First-principles data

When a neutral silicon monovacancy (V<sub>Si</sub>) in orthorhombic zinc metasilicate (Pnma, no. 62) (40-atom cell) is calculated with r2SCAN+D3(BJ) (remark: doubtful: the moment doesn't fit the electron count, so bands are partly filled on this k-mesh), the total spin moment m<sub>s</sub> of the cell is 3.725 μ_B and the maximum local spin moment is 0.238 μ_B.
We ran r²SCAN on substitutional chlorine on the nitrogen site (Cl<sub>N</sub>) in cubic indium nitride (1 in 16) (remark: doubtful: the moment doesn't fit the electron count, so bands are partly filled on this k-mesh) and found that its total spin moment m<sub>s</sub> of the cell is 0.559 μ_B and its maximum local spin moment is 0.021 μ_B.
We ran r2SCAN+rVV10 on substitutional carbon on the phosphorus site (C<sub>P</sub>) in trigonal Cd2 Cs1 P2 Rb1 (P-3m1, no. 164) (1 in 8) (remark: doubtful: the moment doesn't fit the electron count, so bands are partly filled on this k-mesh) and found that its total spin moment m<sub>s</sub> of the cell is 0.545 μ_B and its maximum local spin moment is 0.142 μ_B.
When a neutral sulfur monovacancy (v<sub>S</sub>) (site 3 of 6) in trigonal Mo3 S6 Se2 V1 (P3m1, no. 156) (36-atom cell) is calculated with HISS, the total spin moment m<sub>s</sub> of the cell is 3.133 μ_B and the maximum local spin moment is 1.194 μ_B.
We ran GGA-PBEsol on a neutral I vacancy in MgHgI2 (P63/mmc) (32-atom cell) (remark: doubtful: the moment doesn't fit the electron count, so bands are partly filled on this k-mesh) and found that its total spin moment m<sub>s</sub> of the cell is 0.778 μ_B and its maximum local spin moment is 0.061 μ_B.
We ran LDA on a neutral tantalum monovacancy (V<sub>Ta</sub>) in a sheet of Cl4 Na1 O1 Ta1 (28-atom cell) and found that its total spin moment m<sub>s</sub> of the cell is 0.998 μ_B and its maximum local spin moment is 0.235 μ_B.
When substitutional molybdenum on the gallium site (Mo<sub>Ga</sub>) in chalcopyrite copper gallium diselenide (I-42d, no. 122) (25% Mo) is calculated with GGA-PBEsol, the total spin moment m<sub>s</sub> of the cell is 0.917 μ_B and the maximum local spin moment is 0.658 μ_B.
When Ti substituting for Ta in KNaLaTaO5 (P4/nmm) (1 in 4) is calculated with TASK, the total spin moment m<sub>s</sub> of the cell is 1 μ_B and the maximum local spin moment is 0.220 μ_B.